{"compound": "ordered Sn₀.₅Si₀.₅C", "space_group": "#156", "system": "+3% uniaxial strain along [1-100], other dimensions held", "method": "DFT (PBEsol)", "average nearest-neighbor distance [angstrom]": 1.977, "d_min(Sn–first shell) [angstrom]": 2.112, "longest Sn–X distance (X = first-shell neighbor) [angstrom]": 2.209}
{"compound": "Sc1 Te10 V1", "system": "nanosheet, +0.8% biaxial strain in its plane", "method": "DFT (PBE)", "average nearest-neighbor distance [angstrom]": 2.856, "thickness t measured between outermost atomic centres [angstrom]": 5.381, "d_min(V–first shell) [angstrom]": 2.841, "longest V–X distance (X = first-shell neighbor) [angstrom]": 2.859}
{"compound": "sodium auride (NaAu)", "space_group": "#227", "system": "on the lattice of NaIn", "method": "DFT (PBE)", "average nearest-neighbor distance [angstrom]": 3.231, "Au-site bond length averaged over the 8 nearest neighbours [angstrom]": 3.231}
{"compound": "low quartz (silicon dioxide)", "system": "+2.4% biaxial strain in the (0001) plane, other dimensions held", "method": "DFT (PBE)", "average nearest-neighbor distance [angstrom]": 1.627, "d_min(Si–first shell) [angstrom]": 1.627, "longest Si–X distance (X = first-shell neighbor) [angstrom]": 1.628}